Computed values

monoclinic Sr3BaH6Br2 (space group Cm) | RPA@r2SCAN | ΔE_mix vs. P-3m1 Ba2H3Br and P-3m1 Sr2H3Br: 0.855 meV per atom